formula & case & functional & remark & Ru-C separation at the saddle point for the dissociating bond [Å] & TS imaginary mode frequency with a frozen slab (absolute value) [cm⁻¹] & net Bader charge on the adsorbate in the activated complex [e] & ZPE correction to the forward barrier [eV] \\
\hline
reaction Ru(tmm)(CO)3* → Ru(CO)3* + tmm* on Ru(0001) precovered with 1.9 tmm per nm² & 1.59 nm² cell, tmm: trimethylenemethane & rev-vdW-DF2 & DFT didn't follow the whole path & 3.04 & 157 & -1.47 & -0.08 \\